Sr<sub>2</sub>CeO<sub>4</sub> (Pbam), gap: HSE06, wavelength: 589, thickness: 500; an independent-particle absorption spectrum (r2SCAN+U, shifted to HSE06's gap); calculated offset of the absorption edge above E<sub>g</sub> 0.10 eV; index of refraction n for 589 nm light 1.98; Δn(589 nm) 0.052
BaZnOS (Cmcm), gap: HSE06, wavelength: 589, thickness: 500; an independent-particle absorption spectrum (r2SCAN, shifted to HSE06's gap); calculated offset of the absorption edge above E<sub>g</sub> 0.63 eV; index of refraction n for 589 nm light 2.21; Δn(589 nm) 0.176
GaAlSb<sub>2</sub> (R3m), gap: own, wavelength: 589, thickness: 500; r²SCAN; calculated offset of the absorption edge above E<sub>g</sub> 0.10 eV; calculated Kane energy at the minimum direct band gap 8.44 eV; index of refraction n for 589 nm light 4.17; Δn(589 nm) 0.028
LaIn3S6 (P21/m), gap: HSE06, wavelength: 589, thickness: 500; an independent-particle absorption spectrum (r2SCAN, shifted to HSE06's gap); calculated offset of the absorption edge above E<sub>g</sub> 0.18 eV; index of refraction n for 589 nm light 3.00; Δn(589 nm) 0.182
Tl<sub>3</sub>PaF<sub>8</sub> (Pm-3m), gap: HSE06, wavelength: 589, thickness: 500; an independent-particle absorption spectrum (r2SCAN, shifted to HSE06's gap); calculated offset of the absorption edge above E<sub>g</sub> 0.07 eV; index of refraction n for 589 nm light 1.81; Δn(589 nm) 0.000
Ca<sub>2</sub>VO<sub>3</sub> (P-3m1), gap: HSE06, wavelength: 589, thickness: 500; an independent-particle absorption spectrum (r2SCAN+U, shifted to HSE06's gap); calculated offset of the absorption edge above E<sub>g</sub> 0.30 eV; index of refraction n for 589 nm light 2.09; Δn(589 nm) 0.081
YTi<sub>2</sub>O<sub>5</sub> (Pmn2<sub>1</sub>), gap: HSE06, wavelength: 589, thickness: 500; an independent-particle absorption spectrum (r2SCAN+U, shifted to HSE06's gap); calculated offset of the absorption edge above E<sub>g</sub> 0.37 eV; index of refraction n for 589 nm light 2.49; Δn(589 nm) 0.702
CdZn2O3 (Imm2), gap: HSE06, wavelength: 589, thickness: 500; an independent-particle absorption spectrum (r2SCAN+rVV10, shifted to HSE06's gap); calculated offset of the absorption edge above E<sub>g</sub> 0.00 eV; index of refraction n for 589 nm light 2.30; Δn(589 nm) 0.015